Task: estimate the r²SCAN result for Ta2Tl2CS2 (R-3m, #166) (wavelength: 633, thickness: 10).
Answer: yellowness b* 7, chroma C* 9, share of sunlight that a flat surface absorbs 38 %, transmittance of daylight through a film 10 nm thick 50 %, width of the hyperbolic range of photon energy 0.62 eV and contrast of the reflectance between polarisations at 633 nm 38 points

Q: What does r²SCAN give for La5Sb3 (P63/mcm, #193) (wavelength: 555, thickness: 10)?
A: The yellowness b* is -3, the chroma C* is 3, the share of sunlight that a flat surface absorbs is 56 %, the transmittance of daylight through a film 10 nm thick is 42 %, the width of the hyperbolic range of photon energy is 0.00 eV and the contrast of the reflectance between polarisations at 555 nm is 3 points.

Task: estimate the r²SCAN result for AlB2-type MgB2 (wavelength: 633, thickness: 10).
Answer: yellowness b* 19, chroma C* 20, share of sunlight that a flat surface absorbs 27 %, transmittance of daylight through a film 10 nm thick 61 %, width of the hyperbolic range of photon energy 0.00 eV and contrast of the reflectance between polarisations at 633 nm 35 points

Task: estimate the r²SCAN result for Hf3Ti (P63/mmc, #194) (wavelength: 633, thickness: 10).
Answer: yellowness b* 2, chroma C* 4, share of sunlight that a flat surface absorbs 42 %, transmittance of daylight through a film 10 nm thick 17 %, width of the hyperbolic range of photon energy 0.00 eV and contrast of the reflectance between polarisations at 633 nm 12 points

Q: What does r2SCAN+rVV10 give for AcTe3 (Cmcm, #63) (wavelength: 633, thickness: 10)?
A: The yellowness b* is 35, the chroma C* is 35, the share of sunlight that a flat surface absorbs is 42 %, the transmittance of daylight through a film 10 nm thick is 80 %, the width of the hyperbolic range of photon energy is 2.09 eV and the contrast of the reflectance between polarisations at 633 nm is 62 points.

Task: estimate the r²SCAN result for Nb2VMo2ReAl2 (C2, #5) (wavelength: 633, thickness: 10).
Answer: yellowness b* -2, chroma C* 2, share of sunlight that a flat surface absorbs 39 %, transmittance of daylight through a film 10 nm thick 16 %, width of the hyperbolic range of photon energy 0.00 eV and contrast of the reflectance between polarisations at 633 nm 5 points

Q: What does r²SCAN give for Sc6ZrTe9 (P-31m, #162) (wavelength: 633, thickness: 10)?
A: The yellowness b* is -8, the chroma C* is 9, the share of sunlight that a flat surface absorbs is 64 %, the transmittance of daylight through a film 10 nm thick is 53 %, the width of the hyperbolic range of photon energy is 0.00 eV and the contrast of the reflectance between polarisations at 633 nm is 7 points.

Task: estimate the r²SCAN result for Ta2WRe (Fm-3m) (wavelength: 633, thickness: 10).
Answer: yellowness b* 2, chroma C* 3, share of sunlight that a flat surface absorbs 39 %, transmittance of daylight through a film 10 nm thick 25 %, width of the hyperbolic range of photon energy 0.00 eV and contrast of the reflectance between polarisations at 633 nm 0 points